InGaAl4P6 in P3m1, neutral vacancy on the aluminum sublattice (V_Al) (site 4 of 4), cell size N_atoms = 48
functional: r2SCAN
average outward breathing displacement of the defect's nearest neighbours: 0.024 Å
maximum atomic displacement in the host lattice: 0.065 Å

Hf2Zr2S5Te3, P substituting for S (site 3 of 5) in a sheet, 1 in 15
functional: r2SCAN
remark: doubtful
energy of substitution: 2.14 eV